{"compound": "initially clean Ni(100) after adsorption of 8.3 H atoms per nm²", "system": "0.96 nm² cell", "method": "r2SCAN+rVV10", "remark": "from a provisional projection", "mean ICOHP of the intact Ni–Ni back bonds before modification, for surface Ni bonded to 2 H of the added atoms [eV]": -1.15, "⟨ICOHP⟩ of intact Ni–Ni backbonds, after modification, surface Ni with 2 added H [eV]": -0.97}